[PBEsol] LT-TiPtGe, Pd(Ge) center, 1 out of 8: energy of substitution = 2.57 eV
[r2SCAN] Fe3Al2Si3 (P-1), Sn(Si) center (6-fold site), 1 out of 12: energy of substitution = 1.68 eV
[r2SCAN] Sc2HfRh9 (P4/mmm), Lu substituting for Sc, 1 in 8: energy of substitution = 0.28 eV
[PBEsol] B11 TiAu (P4/nmm), Zr(Au) center, 1 out of 16: energy of substitution = 1.32 eV